DFT results

Co2NiSi6 in #12, atomic ordering with C2/m symmetry; r2SCAN meta-GGA (remark: doubtful: it includes the strain energy of another functional's geometry); energy relative to the Immm ordering: 1.252 meV atom⁻¹
Ga5InP6 in #8; PET-MAD-S 1.6 (machine-learned potential) (remark: without LO-TO splitting); highest Γ-point phonon frequency: 378 cm^-1
2H-S2W, -2.25% strain along the [11-20] axis, no transverse cell relaxation; r²SCAN+D3(BJ) (remark: doubtful); electron effective mass: 0.50 mₑ
HgS4Zn3 in #115, ε_biax = -2.4% in the (001) plane; Stillinger-Weber (force field); energy relative to the unstrained structure: 5.727 meV atom⁻¹; average in-plane normal stress (+ tensile, − compressive): -1.737 GPa
MgO8W2Zn in #3; DFT (PBEsol); hole eff. mass (directional harmonic avg.): 2.352 mₑ
Al3As2P in #36; PBEsol+D3 (remark: doubtful); electron effective mass: 0.31 mₑ
C2NbTa in #166, at p = 6 GPa; DFT (PBE) (remark: without LO-TO splitting); highest Γ-point phonon frequency: 677 cm^-1
InN7Sc3Y3 in #160, ε_biax = -0.75% in the (0001) plane; DFT (PBEsol); length of lattice vector a: 3.288 Å; lattice parameter c: 56.34 Å; calculated density: 5.804 g cm⁻³; mean nearest-neighbor separation: 2.314 Å; shortest center-to-vertex distance in the In coordination polyhedron: 2.325 Å; longest In–X distance (X = first-shell neighbor): 2.327 Å